Calculated properties

formula; system; functional; remark; initial-state Al 2p binding-energy shift from the perfect crystal (one atom 0.2 Å from the defect's centre) [eV]; initial-state Al 2p binding-energy shift from the perfect crystal (one atom 4.7 Å from the defect's centre) [eV]
corundum (Al₂O₃); Zn-for-Al substitution neighboring a Cu interstitial (Zn_Al–Cuᵢ), in the q = 0 charge state; r2SCAN; such values missed their lab check, which had only other elements; -0.08; 0.29